DFT results

amorphous In-Ga-Zn oxide (In:Ga:Zn = 1:3:6), Ga atom (bonded to 4 O; 3.49 Å from the defect) at interstitial H (charge +1; as a hydroxyl; nearest metals Zn at 2.3 Å, Zn at 2.4 Å, Zn at 2.5 Å, Ga at 2.8 Å and Zn at 2.8 Å) / HSE06 on r2SCAN geometries (remark: such values missed their lab check; a learned potential made the glass) / ⁷¹Ga QCC (C_Q) 10.9 MHz
sulfur substituted on an Mo site at the coincidence interface of tetragonal MoSi2(110) with ruthenium(0001), Γ = 1/1.24 atoms/nm², 7:19 interface supercell, twisted by 4.2°, Ru lattice strained 1.6% and 1.3% / RPBE (remark: the same calculation in r2SCAN missed its lab check; an idealized interface, with no sites tried inside the Ru; the conductor would break within itself first) / solute-induced change in the work of separation per solute atom in the Rice-Wang model, solute on the MoSi2 side after fracture (negative = embrittling) -3.16 eV
fluorinated (001) surface of monoclinic HfO2 with a bridging F coverage of 7.6 nm⁻², surface Hf atom (bonded to 4 O and 2 F, and to S of the adsorbate; 1.0 Å below the adsorbate-free surface's top heavy atom) beside intact adsorbed H2S, θ = 0.95 nm⁻² / HSE06 ΔSCF on r2SCAN+rVV10 geometries (remark: its lab check passed, but had no case like this; one of several forms of this termination; the surface is metastable, as it has a lower form; less sure for a transition metal in a compound) / E_B(Hf 4f7/2) − E_B(substrate Hf 4f7/2) 0.05 eV
clean (110) facet of rutile-structured SnO2, ligand transfer O* + Htfac → O-H* + tfac* (tfac = trifluoroacetylacetonate), which hands tfac to a top Sn atom (originally bonded to 5 O), 1.29 nm² slab cell / RPBE//r2SCAN+rVV10 (remark: not checked against measurements; sensitive to the slab's thickness) / ΔE_ads before reaction (negative if bound) 0.11 eV / reaction energy relative to the separated reactants -0.95 eV
the aqueous equilibrium [Sc(H2O)7]³⁺ + C6H5O7³⁻ ⇌ [Sc(C6H5O7)(H2O)4] + 3 H2O, ligand, in any protonation state: citrate / r2SCAN-D4/SMD//B3LYP-D4 with no outer waters (remark: the same calculation in ωB97M-V/SMD missed its lab check; the method's mean absolute error on like measurements is 10.1 log units) / log10 of the stability constant at 25 °C 33.2
amorphous In-Ga-O with In:Ga = 1:2, O atom (bonded to 2 In and 1 Ga; to 2 In and 2 Ga without the defect; 2.88 Å from the defect) at interstitial H (charge -1; as a hydroxyl; nearest metals Ga at 2.4 Å, Ga at 2.5 Å, Ga at 2.5 Å, In at 2.9 Å and Ga at 3.2 Å) / DFT (r2SCAN) (remark: not checked against measurements; a learned potential made the glass; metals trap two of the electrons, and in HSE06 such forms are almost never as stable as charge +1; without the cell's charged background, about 0.2 eV higher per unit of positive charge; with the core hole its sign may differ) / initial-state contribution to the O 1s binding energy shift from the average over O atoms in the defect-free film -0.46 eV / O 1s binding energy shift in the initial-state approximation, relative to the same atom without the defect -0.41 eV
amorphous In-Zn-O with In:Zn = 1:2, In atom (bonded to 6 O; 2.79 Å from the defect) at interstitial H (charge -1; as a hydroxyl; nearest metals Zn at 2.5 Å, In at 2.8 Å, Zn at 2.9 Å, Zn at 3.1 Å and In at 3.1 Å) / DFT (r2SCAN) (remark: not checked against measurements; a learned potential made the glass; it may ionize in a larger cell; metals trap two of the electrons, and in HSE06 such forms are almost never as stable as charge +1; without the cell's charged background, about 0.2 eV higher per unit of positive charge; with the core hole its sign may differ) / initial-state contribution to the In 1s binding energy shift from the average over In atoms in the defect-free film -0.04 eV / In 1s binding energy shift in the initial-state approximation, relative to the same atom without the defect 0.15 eV
V_O + 2H defect close to the β-Ga2O3(-201)/amorphous SiO2 interface, 1.0 Å on the β-Ga2O3 side of interface 1 / hybrid DFT (HSE06) (remark: one site in one model; not checked against measurements) / energy released on binding 2 free H atoms at constant charge 0 5.90 eV / binding energy (positive if bound) relative to 2 free H atoms (Fermi level at the CBM of β-Ga2O3) 5.90 eV